Simulation summary

Sr₂OIBr (Ima2), under biaxial strain of -1.5% in the (100) plane by DFT (PBEsol) => mean atomic volume 28 Å³ per atom
BiLi₂Rb₄Sb (Amm2) by GW (G0W0@r2SCAN) => calculated electronic band gap 1.4 eV
AlCsSe₃ (Cc) by DFT (PBEsol) => lowest Γ-point phonon frequency excluding acoustic modes (imaginary reported as negative) 21.27 1/cm, ε∞ (isotropic average) 4.641, long-wavelength index of refraction (isotropic average) 2.154
LaBN2 (R-3m), -1.5% biaxial strain in the (10-10) plane by DFT (PBEsol) => calculated electronic band gap 2.6 eV
BiMgCaCl (R3̄m) by PBEsol+D3(BJ) => heat of formation -1.4 eV/atom
AgRbC₂ (P4/mmm) by optB88-vdW => mean atomic volume 27 Å³ per atom
CrW₃ (Pm3̄n) by PET-OMAD-S (machine-learned potential) => bulk elastic modulus 291 GPa
AlIn₅P₄As₂ (P3m1) by DFT (r2SCAN) => heat of formation -0.2 eV/atom
Au₂MgSr (P4/mmm) by DFT (PBEsol) => heat of formation -0.6 eV/atom
Zn₂CdSe₃ (P3m1), at a pressure of 1.5 GPa by DFT (PBEsol) => calculated electronic band gap 0.8 eV
Na₄Cs₄Po₃Te (I4mm) by SCAN+rVV10 (remark: doubtful: it includes the strain energy of another functional's geometry) => energy of mixing ΔE_mix (reference states: CsNaPo and CsNaTe, both in space group P4/nmm) 0.688 meV per atom
SnGaAu₂Sr (I4̄m2) by DFT (PBEsol) => lowest Γ-point phonon frequency excluding acoustic modes (imaginary reported as negative) 43.36 1/cm, ab-plane electron-phonon resistivity at 300 K 17.72 μΩ cm, ρph(300 K) along c 32.80 μΩ cm, EPC constant λ 0.616, electron mean free path at 300 K 6.327 nm